Simulation summary

| compound | space group | case | method | average surface energy [J m⁻²] | mean tensile surface stress averaged over in-plane directions [N/m] |
|---|---|---|---|---|---|
| Al₂Ta₃C | P4₁32, #213 | (100)-oriented surface, outermost layer TaC, subsurface Al and, on the other side, outermost layer Al, subsurface Ta | r²SCAN | 2.88 | 2.4 |
| NiCuS₂ | Cmc2₁, #36 | (021)-oriented surface, outermost layer half a layer of S, subsurface Cu and, on the other side, outermost layer half a layer of S, subsurface NiS | r²SCAN | 0.63 | 0.6 |
| V₂CP MAX phase | - | (0001)-oriented surface, outermost layer P, subsurface V and, on the other side, outermost layer V, subsurface C | r²SCAN | 2.81 | 5.5 |
| G-phase Al₁₆Ni₇Ti₆ | - | (111)-oriented surface, outermost layer 3 Ti, subsurface 3 Al and, on the other side, outermost layer 3 Al, subsurface Ni₄Al₂ | r²SCAN | 1.87 | 2.1 |
| CuRh₄Sc₃ | R3̄m, #166 | (0001)-oriented surface, outermost layer Rh, subsurface Sc and, on the other side, outermost layer Sc, subsurface Rh | r²SCAN | 2.02 | 2.0 |
| CdAg₂GeTe₃Se | Cm, #8 | (010)-oriented surface, outermost layer AgTe, subsurface AgTe and, on the other side, outermost layer CdGeTeSe, subsurface AgTe | r2SCAN+rVV10 | 0.48 | 0.8 |
| Zr₄CN | I4₁md, #109 | (310)-oriented surface, outermost layer CN, subsurface 2 Zr and, on the other side, outermost layer 2 Zr, subsurface 2 Zr and CN | r²SCAN | 1.99 | 2.6 |
| InPt₄Gd | F4̄3m, #216 | (110)-oriented surface, outermost layer half a layer of Pt, subsurface GdPt₂In | r²SCAN | 1.39 | 1.8 |